* Cd5SSe4 (space group I-4): HISS calculated minimum direct band gap 1.970 eV